PBEsol gives Ce3Al4Si6 [No. 164] a log₁₀(T_K/K) of 1.5, a Ce 4f⁰ weight in the Kondo model of 2 % and a mean hybridisation ⟨Δ_4f⟩ from −3 to 0 eV relative to E_F of 85 meV.
PBEsol gives CeNi5 [P6/mmm] a log₁₀(T_K/K) of 4.0, a Ce 4f⁰ weight in the Kondo model of 45 % and a mean hybridisation ⟨Δ_4f⟩ from −3 to 0 eV relative to E_F of 273 meV.
PBEsol predicts that Ce2FeRu3 [No. 166] has a log₁₀(T_K/K) of 4.0, a Ce 4f⁰ weight in the Kondo model of 42 % and a mean hybridisation ⟨Δ_4f⟩ from −3 to 0 eV relative to E_F of 302 meV.
PBEsol predicts that Ce2Pt3Ge5 [No. 72] has a log₁₀(T_K/K) of 0.4, a Ce 4f⁰ weight in the Kondo model of 1 % and a mean hybridisation ⟨Δ_4f⟩ from −3 to 0 eV relative to E_F of 80 meV.